Compound  Symmetry  Case  Theory  Remark  Result  measured
monoclinic MnLiS₂  No. 12  -  PBEsol  not the ground state  net magnetic moment μ 0.00 Bohr magnetons per atom  -
GeSiO4  C2  -  HSE06@PBE  -  computed direct band gap 6.300 eV  -
Si2CGe  P3m1  +2% biaxial strain in the (0001) plane  PET-OMAD-S (machine-learned potential)  -  strain-induced change in total energy 6.869 meV/atom; average in-plane stress (tensile positive) 3.698 GPa  -
monoclinic HfO₂  No. 14  -  r2SCAN+rVV10  -  computed band gap E_g 4.57 eV  band gap 5.7 eV (monoclinic)
cubic Al₄Sb₃As  No. 215  -  PBE  -  mean atomic volume 28.4 Å^3/atom  -
CsMgFeF6  Imma  -  PBE+U  -  maximum atom-resolved spin moment 4.430 μ_B  -
tetragonal CuO  No. 131  under biaxial strain of +1.6% in the (001) plane  PBEsol  -  D(E) averaged from about 0.2 eV below to about 0.2 eV above E_F 0.543 states/eV per atom; average Fermi velocity 3.061 10⁵ m/s  -
tetragonal Ti₂LaKO₆  No. 123  -  MACE-MPA-0 (machine-learned potential)  without LO-TO splitting  highest Γ-point phonon frequency 735 cm⁻¹  -